Simulation summary

[GGA-PBEsol] barium palladium oxide (BaPdO3) (C2/m), (010)-oriented surface, thickness t = 8.4 Å: CBM depth below vacuum = 4.14 eV
[GAM] gallium titanium oxide (Ga2Ti2O7) (P2_1/c), (010)-oriented surface, thickness t = 9.8 Å: CBM depth below vacuum = 4.66 eV